Simulation summary

Measurements on SrF2 (Fm-3m) find a C44 of 32.91 GPa (fluorite, single crystal, 77 K, ultrasonic). When strontiofluorite (strontium fluoride) is calculated with LAK, the single-crystal elastic constant C44 is 33.8 GPa and the single-crystal elastic constant C66 is 33.8 GPa.